First-principles data

Calculations on the gas-phase dissociative electron attachment e⁻ + MoCl(OH) → MoCl + OH⁻ with CCSD(T)//ωB97X-D3(BJ) (remark: not checked against measurements) yield a thermochemical threshold Eth(0 K) of 2.31 eV.
Calculations on the gas-phase dissociative electron attachment e⁻ + LaMe → La⁻ + CH3 with r²SCAN-D4//ωB97X-D3(BJ) (remark: not checked against measurements; an atom's spin-orbit lowering may be too small) yield a thermochemical threshold Eth(0 K) of 2.05 eV.
With B2GP-PLYP-D3(BJ)//ωB97X-D3(BJ), we obtain for the gas-phase ion-pair formation e⁻ + TiCp(NH2)3 → Ti(NH2)3⁺ + Cp⁻ + e⁻ (remark: not checked against measurements) a thermochemical threshold Eth(0 K) of 8.00 eV.
With r²SCAN-D4//ωB97X-D3(BJ), we obtain for the gas-phase dissociative ionization e⁻ + Ru(allyl)2(CO)2 → Ru(allyl)(CO)2⁺ + allyl + 2 e⁻ (remark: not checked against measurements) a thermochemical threshold Eth(0 K) of 9.55 eV.
Calculations on the gas-phase DI channel e⁻ + AlH(OH)2 → 2e⁻ + Al(OH)2⁺ + H with PBE0-D3(BJ)//ωB97X-D3(BJ) (remark: not checked against measurements; a structure keeps a stray imaginary mode) yield a thermochemical threshold Eth(0 K) of 10.83 eV.
Calculations on dissociative electron ionisation of an isolated RuF3Cl molecule giving neutral RuF2Cl, F⁺ and 2 outgoing electrons with PBE0-D3(BJ)//ωB97X-D3(BJ) (remark: not checked against measurements; a ground state's spin is unsure) yield a thermochemical threshold Eth(0 K) of 20.56 eV.
With r²SCAN-D4//ωB97X-D3(BJ), we obtain for the gas-phase dissociative electron attachment e⁻ + Hf(MeCp)(NMe2)3 → Hf(NMe2)3 + MeCp⁻ (remark: not checked against measurements) a thermochemical threshold Eth(0 K) of 2.53 eV.
With ωB97M-V//ωB97X-D3(BJ), we obtain for the gas-phase dissociative ionization e⁻ + AlMe(hfac) → Al(hfac) + CH3⁺ + 2 e⁻ (hfac: hexafluoroacetylacetonato) (remark: not checked against measurements) a thermochemical threshold Eth(0 K) of 12.73 eV.
With CCSD(T)//ωB97X-D3(BJ), we obtain for the gas-phase DI channel e⁻ + SiF3Cl → 2e⁻ + SiF2Cl⁺ + F (remark: not checked against measurements) a thermochemical threshold Eth(0 K) of 15.49 eV.
With PBE0-D3(BJ)//ωB97X-D3(BJ), we obtain for the gas-phase dissociative ionization e⁻ + Nb(NtBu)(NEt2) → Nb(NEt2)⁺ (rearranged) + NtBu + 2 e⁻ (remark: not checked against measurements; a ground state's spin is unsure) a thermochemical threshold Eth(0 K) of 10.60 eV.
Calculations on the gas-phase ion-pair formation e⁻ + MoEtCl4 → MoEtCl3⁺ (rearranged) + Cl⁻ + e⁻ with ωB97M-V//ωB97X-D3(BJ) (remark: not checked against measurements) yield a thermochemical threshold Eth(0 K) of 6.70 eV.
Calculations on the gas-phase dissociative electron attachment e⁻ + Fe(CO)4(SMe2) → Fe(CO)4⁻ + Me2S with PBE0-D3(BJ)//ωB97X-D3(BJ) (remark: not checked against measurements; the double hybrid and the other functionals disagree) yield a thermochemical threshold Eth(0 K) of -1.00 eV.